- Ti3Nb2Ru5 [P2/m]: BLYP electronic density of states near the Fermi level (within about 0.4 eV) 0.739 states/eV per atom